a-InGaZnO4 at a low density of 4.75 g/cm³, O atom (bonded to 1 In, 1 Ga and 1 Zn; 3.09 Å from the defect) at interstitial H (charge -1; as a hydroxyl; nearest metals Zn at 2.4 Å, In at 2.7 Å, Ga at 3.0 Å, Zn at 3.4 Å and Zn at 4.0 Å) by HSE06 on r2SCAN geometries (remark: such values missed their lab check; a learned potential made the glass; metals trap two of the electrons, and in HSE06 such forms are almost never as stable as charge +1; includes a lasting rearrangement of the glass; the sign means little, as η is near 1) -> C_Q (e²qQ/h) of ¹⁷O 5.73 MHz